- methylated a-SiO₂ (SiOCH model) with 2.8 Si-CH₃ and 1.4 OH per nm², H2 adsorbed on a full inhibitor layer of butyl(dimethylamino)dimethylsilane (bound by SiMe2(nBu)(NMe2) + H* → SiC6H15* + C2H7N; 0.7 per nm²), 1.45 nm² supercell, gas pressure 10 Pa: transition-state theory on optB88-vdW//r2SCAN+rVV10 (remark: r2SCAN+rVV10 missed its lab check on layers' densities and losses; one patch of a glass that a learned potential made; the slab may have a lower form) log10 of the equilibrium fractional coverage by the intact molecule at 250 °C, ignoring reactions -5.7